Formula	System	Method	Remark	Base-10 logarithm of the rate constant in s⁻¹ at 200 °C	Base-10 logarithm of the rate constant in s⁻¹ at 300 °C	Base-10 logarithm of the rate constant in s⁻¹ at 400 °C
F penetration into W(100)	F coverage 1.2 × 10¹⁴ cm⁻², on-surface → subsurface (to 2.15 Å depth), lowest-energy site for each	RPBE + harmonic transition-state theory on rescaled rev-vdW-DF2 geometries and vibrations	not checked against measurements	-64.4	-51.1	-41.8